DFT results

1. CsNiC2N2Br [I4/mmm]: optPBE-vdW calculated energy gap 0.58 eV
2. SrAg3Ga9 [No. 2], neutral Ga-site vacancy (site 5 of 5), 26 atoms/cell: DFT (LDA) D(E) averaged from about 0.4 eV below to about 0.4 eV above E_F 0.345 states/eV per atom
3. Ga4Al3As7 [C2], neutral Ga vacancy (site 1 of 2), 28-atom cell, from the pure elements: DFT-PBEsol formation enthalpy 3.48 eV
4. 24R-silicon carbide [No. 160], Si-site Cu (site 5 of 8), doped with 3.12% copper: DFT-PBEsol (remark: doubtful) total magnetic moment per cell 1.098 μB
5. MnNi2, thin (001)-oriented layer, ~11 Å slab cut parallel to the {100} planes of the cubic parent structure: BEEF-vdW D(E) averaged from about 0.2 eV below to about 0.2 eV above E_F 0.966 states/eV per atom, spin polarisation near the Fermi level 19.58 %, maximum site-projected spin moment 3.720 μB
6. ordered LaPSe0.25S0.75 [No. 31]: DFT-r2SCAN mean atomic volume 23.7 A^3/atom
7. Sc4AsSe4 [No. 87]: MACE-MPA-0 (machine-learned potential) shear modulus (VRH average) 42.63 GPa, polycrystalline Young's modulus (Hill) 101.0 GPa, C11 117.4 GPa, C12 18.17 GPa, C13 15.71 GPa, C33 148.9 GPa
8. ScPbIO6 [No. 149], neutral H at an interstitial site, 27 atoms/cell: optB88-vdW total magnetic moment per cell 1 μB, maximum site-projected spin moment 0.169 μB